palladium at the coincidence-lattice interface of rhodium (111) with the titanium-terminated (111) face of TiN, lowest-energy site, one solute atom per 1.00 nm², 16:13 surface unit cell match, twist angle 13.9°, TiN strain -0.4% and -0.4% / DFT-r2SCAN (remark: an idealized interface, with no sites tried inside the TiN) / solute-to-nearest-Rh distance for the Pd solute: 2.68 angstrom / q_Bader of the Pd solute: -0.11 e / magnetic moment of the Pd solute (Hirshfeld): 0.00 μB / Voronoi volume V_V of solute Pd: 14.4 Å^3